| Compound | System | Functional | Remark | log10 P at 200 °C for that cell (dilute-gas permeability P in mol/(m·s·Pa)) | log10 P at 400 °C for that cell (dilute-gas permeability P in mol/(m·s·Pa)) | log10 P at 900 °C for that cell (dilute-gas permeability P in mol/(m·s·Pa)) |
|---|---|---|---|---|---|---|
| normal-density amorphous SiO2 generated by bond switching | one NH3 molecule, at one cell's bottleneck, in a ring of 8 Si and 8 O atoms, centred 1.9 Å from the nearest atom of the undisturbed glass, closest contact N to Si 2.04 Å | transition-state theory on r2SCAN+rVV10 | not checked against measurements; the glass is a bond-switching model; uncertain by an order of magnitude or more; a real film may be far more permeable | -21.5 | -19.7 | -17.8 |